According to r2SCAN on r2SCAN+rVV10 geometries, a free-standing (100) film of 2 cation layers cut from rutile (P42/mnm) TiO2 (bare) (remark: not checked against measurements; the film left that phase as it relaxed, and what it became depends on the search; these methods wrongly put other TiO2 phases below rutile) has an energy difference ΔE relative to the bulk tetragonal rutile (P42/mnm) phase of 687.2 meV per cation.